Calculated properties

Q: What does HSE give for the (010) surface of Pb4S3Se (P21/m) (6.3 Å film)?
A: The surface formation energy is 0.43 J/m^2.

Q: What does HSE give for the (001) surface of CoGe (Pnma) (6.0 Å film) (remark: doubtful: it includes the strain energy of another functional's geometry)?
A: The surface formation energy is 2.01 J/m^2.

Task: estimate the r²SCAN+SOC result for the (110) Sc5AuAl4 surface (P4/mmm, #123) (9.5 Å film) (remark: doubtful: it includes the strain energy of another functional's geometry).
Answer: surface formation energy 1.34 J/m^2

Q: What does r²SCAN+D4 give for the (010) CaAg3Ga3 surface (P21/m, #11) (8.7 Å film)?
A: The surface formation energy is 0.96 J/m^2.

Task: estimate the HSE result for the (11-20) Ca2LaBiO6 surface (R-3, #148) (9.0 Å film).
Answer: surface formation energy 0.91 J/m^2

Task: estimate the PET-OMAD-S (machine-learned potential) result for the (100) Al3BP3As surface (Pmm2, #25) (9.2 Å film).
Answer: surface formation energy 0.87 J/m^2

Q: What does TM give for the (110) Mg2AuAg surface (Fm-3m, #225) (13.9 Å film) (remark: doubtful: it includes the strain energy of another functional's geometry)?
A: The surface formation energy is 1.13 J/m^2.

Task: estimate the HSE result for the (001) Ba8CuGa2 surface (C2/m, #12) (15.0 Å film) (remark: doubtful: it includes the strain energy of another functional's geometry).
Answer: surface formation energy 0.37 J/m^2

Task: estimate the r²SCAN result for the (11-20) CsMnBiCl6 surface (P312, #149) (10.2 Å film).
Answer: surface formation energy 0.19 J/m^2

Task: estimate the HSE result for the (010) Ga2AlAs3 surface (Cc, #9) (6.9 Å film).
Answer: surface formation energy 0.60 J/m^2

Q: What does PET-OMAD-S (machine-learned potential) give for the (11-20) MgTi2C surface (R3m, #160) (4.6 Å film)?
A: The surface formation energy is 2.13 J/m^2.

Q: What does r²SCAN+SOC give for the (100) ordered Ta3W0.5Mo0.5 surface (I4/mmm, #139) (11.4 Å film) (remark: doubtful: it includes the strain energy of another functional's geometry)?
A: The surface formation energy is 2.74 J/m^2.

Q: What does rMS-RPBEl give for the (0001) rhodium surface (R-3m, #166) (6.5 Å film) (remark: doubtful: it includes the strain energy of another functional's geometry)?
A: The surface formation energy is 2.05 J/m^2.

Q: What does HSE give for the (110) Au4Ag3Al surface (P4/mmm, #123) (6.3 Å film) (remark: doubtful: it includes the strain energy of another functional's geometry)?
A: The surface formation energy is 0.90 J/m^2.

Q: What does GGA-PBEsol give for the (010) potassium cyanide surface (Cc, #9) (4.4 Å film)?
A: The surface formation energy is 0.17 J/m^2.

Task: estimate the HSE result for the (001) YRuO4 surface (P21/c, #14) (7.2 Å film) (remark: doubtful: it includes the strain energy of another functional's geometry).
Answer: surface formation energy 1.08 J/m^2

Task: estimate the SevenNet-0 (machine-learned potential) result for the (010) barium monosilicide surface (Pnma, #62) (8.1 Å film).
Answer: surface formation energy 0.31 J/m^2

Q: What does GGA-PBEsol give for the (101) WPt3Cu2 surface (P4/mmm, #123) (8.0 Å film)?
A: The surface formation energy is 2.39 J/m^2.

Q: What does HSE give for the (001) surface of V3Cr2 (I4/mmm) (14.5 Å film) (remark: doubtful: it includes the strain energy of another functional's geometry)?
A: The surface formation energy is 2.60 J/m^2.

Q: What does r²SCAN+rVV10 give for the (101) surface of Zr4CoAg (P4/mcc) (6.2 Å film)?
A: The surface formation energy is 1.88 J/m^2.

Q: What does r²SCAN+SOC give for the (110) Ir8In surface (I4/mmm, #139) (11.6 Å film) (remark: doubtful: it includes the strain energy of another functional's geometry)?
A: The surface formation energy is 3.08 J/m^2.

Q: What does r²SCAN give for the (10-11) Ag2Cu2In surface (R-3m, #166) (5.0 Å film)?
A: The surface formation energy is 0.71 J/m^2.

Task: estimate the r²SCAN+SOC result for the (10-10) NbMo6 surface (R-3, #148) (10.2 Å film) (remark: doubtful: it includes the strain energy of another functional's geometry).
Answer: surface formation energy 3.11 J/m^2

Task: estimate the optB88-vdW result for the (110) La2AsSe surface (P4/mmm, #123) (12.1 Å film) (remark: doubtful: it includes the strain energy of another functional's geometry).
Answer: surface formation energy 0.71 J/m^2